Calculated properties

Formula, Space group, Method, Shear modulus (Hill average) [GPa], Young's modulus (Hill average) [GPa], Highest zone-centre vibration of the computed cell [cm⁻¹], Poisson's ratio (Hill average), Longitudinal speed of sound in a polycrystal [km/s], Transverse speed of sound in a polycrystal [km/s]
BeHg2Se3, Cmc21, MACE-MPA-0+D3(BJ) (machine-learned potential), 18.36, 49.99, 480.6, 0.361, 3.390, 1.580